Calculated properties

Crystal & Symmetry & System & Method & Remark & Result \\
\hline
monoclinic HfMoSb4 & Cm & - & r²SCAN & - & atomic volume 23.1 Å3/atom \\
orthorhombic SrYCuSe3 & Cmcm & - & LDA & doubtful: it includes the strain energy of another functional's geometry & ΔH_f -1.59 eV/atom \\
(001) monoclinic Ti5MnIr6 surface & P2/m & film 6.6 angstroms in thickness & HSE & not the ground state & DOS within ~0.2 eV of E_F 0.499 states/eV per atom; near-E_F spin polarization 26.30 %; largest single-site spin moment (m_max) 3.985 Bohr magnetons \\
UPdGa & P-62m & - & GGA-PBEsol & - & cell parameter a 6.763 Å; cell parameter along the c axis 4.193 Å; calculated density 12.42 g/cm3; mean distance to the closest neighbouring atom 2.727 Å; minimum interatomic distance 2.640 Å \\
orthorhombic SrMn2SiGe & Cmcm & - & optB86b-vdW & doubtful: it includes the strain energy of another functional's geometry & ΔH_f -0.21 eV/atom \\
(10-10) trigonal SrCa2O3 surface & P-3m1 & film 12.0 angstroms in thickness & HLE17 & - & CBM depth below vacuum 2.46 eV \\
InGaSTe & - & Co atom occupying a Ga lattice site in a sheet, site fraction 1/9 & r2SCAN+rVV10 & doubtful & work function 5.44 eV \\
monoclinic NbMo3S8 & Cm & - & r2SCAN+D3(BJ) & - & average interlayer spacing 6.015 Å \\
(100) tetragonal Sr2IrNiO6 surface & I4/m & film 8.2 angstroms in thickness & r²SCAN & - & work function 5.03 eV \\
Sc4PdCu2Ga & R-3m & (10-10) surface, 6.6 Å film & r2SCAN+rVV10 & - & theoretical energy band gap 0.00 eV \\
tetragonal RuCo4Ni2 & I4mm & - & rVV10 & - & net magnetic moment μ 0.93 Bohr magnetons per atom \\
(11-20) rhombohedral ZnAlAsS surface & R3m & film 3.9 angstroms in thickness & N12 & - & theoretical energy band gap 2.76 eV \\
monoclinic Ga3AlAs3Sb & Cm & - & r²SCAN & - & strong-absorption onset (α = 10 μm⁻¹) 2.105 eV; reflectivity R(λ = 589 nm) 37.88 %; n(589 nm) 4.146; absorption index k at 589 nm 0.467; n(193 nm) 1.174; absorption index k at 193 nm 2.635 \\
(010) monoclinic CuBiO2 surface & C2/m & film 9.0 angstroms in thickness & GGA-PBEsol & - & CBM depth below vacuum 3.45 eV \\
Hf2Pt3S7Se3 & Cm & - & PET-OMat-S+D3(BJ) (machine-learned potential) & - & atomic volume 20.4 Å3/atom \\
(100) tetragonal Cu2InAlTe4 surface & I-42m & film 12.2 angstroms in thickness & r2SCAN+SOC & doubtful: it includes the strain energy of another functional's geometry & E_surf 0.56 J m-2 \\
rhombohedral Mn4Co3 & R-3 & - & r²SCAN & - & DOS within ~0.4 eV of E_F 0.795 states/eV per atom; near-E_F spin polarization 56.95 %; largest single-site spin moment (m_max) 3.634 Bohr magnetons \\
cubic PdAu7 & Fm-3m & neutral native Pd interstitial, 32 atoms per supercell & r²SCAN & - & maximum host-atom displacement 0.652 Å \\
Mn2ClI5 & Amm2 & - & vdW-DF2 & - & net magnetic moment μ 1.00 Bohr magnetons per atom \\
hexagonal CaCo6As4 & P-6m2 & Rh atom occupying a Co lattice site (11-fold site), site fraction 1/18 & r2SCAN+rVV10 & - & DOS within ~0.4 eV of E_F 0.650 states/eV per atom \\
rhombohedral TiCr3CuTe8 & R3m & - & AM05 & - & DOS within ~0.4 eV of E_F 0.452 states/eV per atom; near-E_F spin polarization 37.10 %; largest single-site spin moment (m_max) 2.953 Bohr magnetons \\
A15 V3Pd & Pm-3n & In substituting for V, 1 in 24 & GGA-PBEsol & - & ΔE_sub 0.40 eV \\
double half-Heusler Ti2Ni2InSb & - & - & HSE & doubtful & conduction-band effective mass 0.50 m₀ \\
(110) tetragonal Nb3Au surface & P4/mmm & film 11.9 angstroms in thickness & optB88-vdW & doubtful: it includes the strain energy of another functional's geometry & E_surf 2.13 J m-2 \\